DFT results

InGaZnO4 in a low-density amorphous state at 5.53 g/cm³, O atom (neighbours Ga at 1.86 Å (which has 4 O), Zn at 1.91 Å (4 O), In at 2.10 Å (5 O)), pristine structure from quench run 8, 1 eV line broadening, absolute energy scale set by the measured peak of ZnO
functional: r2SCAN with half a core hole
remark: not checked against measurements; a learned potential made the glass
O K-edge absorption cross section at the 1st of 2 peaks: 0.94 Mb
O K-edge XAS intensity at the top of peak 2 of 2 (as a cross section): 1.15 Mb